First-principles data

compound & symmetry & system & theory & result \\
\hline
Pd5Ni & R32 & (10-10) surface, 8.1 Å film & r2SCAN+rVV10 & near-Fermi-level density of states (DOS, window half-width ≈ 0.2 eV) 1.021 states/eV per atom; spin polarization near the Fermi level -60.02 %; maximum atom-resolved spin moment 1.309 Bohr magnetons \\
tetragonal Hf-Ni-Ga compound Hf₂Ni₂Ga & P4/mbm, No. 127 & - & r2SCAN-L & near-Fermi-level density of states (DOS, window half-width ≈ 0.2 eV) 0.629 states/eV per atom \\